First-principles data

formula; symmetry; case; theory; remark; result
CoSi2(111) (bare, Si-Co-Si termination); -; "Cl atom (bonded to Ta; Cl-Ta 2.36 Å) of intact adsorbed TaCl5, coverage 0.91 per nm²"; r2SCAN+rVV10; at best metastable, as a reacted form is lower; vertical distance above the highest heavy atom of the adsorbate-free surface 4.4 Å
amorphous HfO2 film surface with an areal OH density of 6.7/nm²; -; "reaction O-[C5H13O2Si]* + HfCp2Me2 → O-Hf(C5H5)2Me* + [C5H13O2Si]Me* (HfCp2Me2 = bis(cyclopentadienyl)dimethylhafnium) at a full inhibitor layer of trimethoxy(propyl)silane (bound by Si(nPr)(OMe)3 + H* → SiC5H13O2* + CH4O; 2.5 per nm²), less one molecule per cell,, 1.19 nm² cell"; HSE06-D3(BJ)//r2SCAN+rVV10; "not checked against measurements; an unconfirmed saddle; one patch of a glass that a learned potential made"; "energy of the transition state with respect to the separated reactants 1.19 eV; energy barrier with respect to the adsorbed state 2.34 eV"
O_i in a-In-Ga-Zn-O (In:Ga:Zn = 1:3:2); -; charge -1, with O bonded to Zn at 1.88 Å, Ga at 1.95 Å, In at 2.14 Å; r2SCAN meta-GGA; a learned potential made the glass; net Bader charge of that oxygen atom -1.12 e
rhombohedral YOF; R-3m; N on F's site; G₀W₀@r2SCAN + r2SCAN relaxation energies; "an unsure finite-size correction; the carriers may be the host's own; a charge may not be stable; the host's gap may be too narrow; not converged with the cell's size; not checked against measurements"; (+4/+3) charge transition level above the VBM 1.26 eV